Sb2O2BrI in P4mm, #99 by MACE-MPA-0+D3(BJ) (machine-learned potential) → formation energy -1.24 eV/atom
AuSbSSe in R3m, at 3 GPa by HSE06@PBE → calculated band gap 0.95 eV
Nb3W3C5 (niobium tungsten carbide) in Cm, #8, +0.8% biaxial strain in the (001) plane by r2SCAN meta-GGA → density of states within about 0.4 eV of the Fermi level 0.386 states/eV per atom, energy relative to the unstrained cell 2.033 meV/atom, mean in-plane stress, positive in tension 3.550 GPa
YBaCuFeO5 in P4mm, #99, -1.5% uniaxial strain along [001] by MACE-MPA-0 (machine-learned potential) (remark: doubtful: it relaxed to a cell whose proportions differ from the given one's by over 8%) → energy relative to the unstrained cell 0.736 meV/atom, uniaxial stress, positive in tension -1.105 GPa